Q: What does PET-OMat-S+D3(BJ) (machine-learned potential) give for tetragonal ordered Sr₀.₅Ca₀.₅H₂ (space group P4/mmm, tetragonal) (SL with (m, n) = (1, 1))?
A: The bulk modulus B0 is 40 GPa.

Q: What does PET-OMat-S (machine-learned potential) give for tetragonal Al-Sn-Au compound Al₆SnAu (space group P4/mmm, tetragonal) (SL with (m, n) = (1, 1))?
A: The bulk modulus B0 is 68 GPa.

Q: What does MACE-MPA-0 (machine-learned potential) give for tetragonal La₄BiSbO₄ (space group P4/nmm, tetragonal) (SL with (m, n) = (2, 2))?
A: The bulk modulus B0 is 70 GPa.

Q: What does rigid-ion Morse (force field) give for BaSrZrSnO6 (space group Pmm2) (2 + 2 superlattice)?
A: The bulk modulus B0 is 166 GPa.

Q: What does DFT (PBEsol) give for trigonal CdMgZn₂Se₂S₂ (space group P3m1, trigonal) (SL with (m, n) = (2, 2))?
A: The bulk modulus B0 is 61 GPa.

Task: estimate the SevenNet-0 (machine-learned potential) result for orthorhombic Y-Ir-Mg-Al compound Y₂Ir₂MgAl (space group Pmma, orthorhombic) (SL with (m, n) = (1, 1)).
Answer: bulk modulus B0 110 GPa

Q: What does DFT (PBEsol) give for tetragonal InGaPAs (space group P4̄m2, tetragonal) (SL with (m, n) = (2, 2))?
A: The bulk modulus B0 is 68 GPa.

Task: estimate the PET-OMAD-S (machine-learned potential) result for tetragonal CsSc₂CAs (space group P4mm, tetragonal).
Answer: bulk modulus B0 33 GPa

Task: estimate the SevenNet-l3i5 (machine-learned potential) result for trigonal molybdenum tungsten aluminum nitride MoWAl₂N₄ (space group P3m1, trigonal) (SL with (m, n) = (1, 1)).
Answer: bulk modulus B0 206 GPa

Q: What does PET-OMat-S (machine-learned potential) give for orthorhombic tantalum niobium chromium phosphide Ta₂NbCrP₄ (space group Pmm2, orthorhombic) (SL with (m, n) = (1, 1))?
A: The bulk modulus B0 is 185 GPa.

Task: estimate the rigid-ion Morse (force field) result for Ba2SnGeO6 (space group P4/mmm) (1 + 1 superlattice).
Answer: bulk modulus B0 167 GPa

Task: estimate the SevenNet-l3i5 (machine-learned potential) result for Ga2AlInO6 (space group Pm) (2 + 2 superlattice).
Answer: bulk modulus B0 142 GPa

Task: estimate the PET-MAD-S 1.6 (machine-learned potential) result for monoclinic Mg₃SbAs (space group P2/m, monoclinic) (SL with (m, n) = (1, 1)).
Answer: bulk modulus B0 49 GPa

Task: estimate the MACE-MPA-0 (machine-learned potential) result for monoclinic Ta₂ZrNbSi₃Ge (space group Pm, monoclinic) (SL with (m, n) = (1, 1)).
Answer: bulk modulus B0 144 GPa

Task: estimate the PET-OMat-S (machine-learned potential) result for orthorhombic In₂AlAs₂Sb (space group Imm2, orthorhombic).
Answer: bulk modulus B0 49 GPa

Q: What does PET-OMat-S (machine-learned potential) give for tetragonal cobalt manganese titanium antimonide Co₄Mn₂TiSb (space group P4/mmm, tetragonal) (SL with (m, n) = (1, 1))?
A: The bulk modulus B0 is 152 GPa.